Within r2SCAN meta-GGA, SrCaSn2O6 (strontium calcium tin oxide) in P4/mmm, No. 123 (remark: doubtful) is found to have an orientationally averaged effective hole mass (harmonic average) of 1.037 m_e.

GeLi2O6Te in R3, No. 146 (biaxial ε_∥ = +1%, (0001) plane) was studied in DFT (PBE), where its orientationally averaged effective hole mass (harmonic average) equals 2.270 m_e, its strain energy per atom equals 1.381 meV atom⁻¹ and its average in-plane stress (tensile positive) equals 2.614 GPa.

YScGaN3 (yttrium scandium gallium nitride) in P3m1, No. 156 was studied in WC, where its orientationally averaged effective hole mass (harmonic average) equals 0.617 m_e.

Within DFT (PBE), C2SiTi in P3m1, No. 156 is found to have an orientationally averaged effective hole mass (harmonic average) of 0.342 m_e.

Within DFT (PBE), KLiTa2O6 (potassium lithium tantalum oxide) in R3, No. 146 (remark: doubtful) is found to have an orientationally averaged effective hole mass (harmonic average) of 1.915 m_e.

Ta3VO10 (tantalum vanadium oxide) in Pm, No. 6 (biaxial ε_∥ = +2.4%, (001) plane) was studied in DFT-LDA (remark: doubtful), where its orientationally averaged effective hole mass (harmonic average) equals 2.963 m_e and its strain energy per atom equals 15.78 meV atom⁻¹.

O7ScSi2Y in C2/m, No. 12 (C2-type order, 67% pairs of dissimilar atoms) was studied in DFT (PBE) (remark: doubtful), where its orientationally averaged effective hole mass (harmonic average) equals 2.463 m_e.

ordered Hf0.5Ti0.5O2 in Cm, No. 8 was studied in DFT (PBE) (remark: doubtful), where its orientationally averaged effective hole mass (harmonic average) equals 7.993 m_e.